Computed values

## Mg₄PRh₃ in Im-3m, #229, element: Rh
DFT-r2SCAN results
average screening-induced shift of the rhodium 3d5/2 level: 0.28 eV

## CsP₂Rh₂ in I4/mmm, #139, element: Rh
DFT-r2SCAN results
average screening-induced shift of the rhodium 3d5/2 level: 0.24 eV

## P₂RhSi₂ in P2₁/c, #14, element: Rh
DFT-r2SCAN results
average screening-induced shift of the rhodium 3d5/2 level: 0.66 eV

## P₂RbRh₂ in I4/mmm, #139, element: Rh
DFT-r2SCAN results
average screening-induced shift of the rhodium 3d5/2 level: 0.27 eV